Computed values

DFT-r2SCAN gives a (112)-oriented Ni5 Pd2 surface [#72] a workfunction of 4.76 eV. r²SCAN+rVV10 predicts that a (001)-oriented In1 La5 Se4 surface [#87] has a workfunction of 2.82 eV. r²SCAN+rVV10 gives a (111)-oriented Ir1 Tc1 Ti2 surface [#225] a workfunction of 3.71 eV. DFT-PBEsol predicts that a (301)-oriented tetragonal Mo5Si3 surface has a workfunction of 4.49 eV.